DFT results

Compound; Symmetry; Theory; Result
intermetallic Mg2PdPt5; Pbam, #55; DFT (r2SCAN); "unsigned quadrupole coupling constant (QCC) of Pd 60.8 MHz; highest-frequency Pd NQR line 18.1 MHz"
lithium strontium osmium oxide LiSr3OsO6; R-3c, #167; DFT (r2SCAN); "unsigned quadrupole coupling constant (QCC) of Sr 32.2 MHz; highest-frequency Sr NQR line 4.96 MHz; EFG tensor eigenvalue Vzz for O 5.46 ×10²¹ V/m²; asymmetry parameter η of the O EFG tensor 0.07; unsigned quadrupole coupling constant (QCC) of O 3.38 MHz; highest-frequency O NQR line 1.01 MHz"
Mg2RuAl3; P63/mmc; DFT (r2SCAN); "unsigned quadrupole coupling constant (QCC) of Ru 15.7 MHz; highest-frequency Ru NQR line 4.72 MHz; EFG tensor eigenvalue Vzz for Al 2.82 ×10²¹ V/m²; asymmetry parameter η of the Al EFG tensor 0.57; unsigned quadrupole coupling constant (QCC) of Al 10.0 MHz; highest-frequency Al NQR line 2.84 MHz"
intermetallic Sr2Mg2Ag15; R-3m, #166; DFT (r2SCAN); "unsigned quadrupole coupling constant (QCC) of Mg 2.52 MHz; highest-frequency Mg NQR line 0.755 MHz"